[HSE06+D3(BJ)] InGa₅Te₃Se₃ [Cm, no. 8], ε_[010] = +1%, uniaxial: calculated smallest direct gap = 1.538 eV, energy relative to the unstrained cell = 0.598 meV/atom, uniaxial stress, positive in tension = 0.712 GPa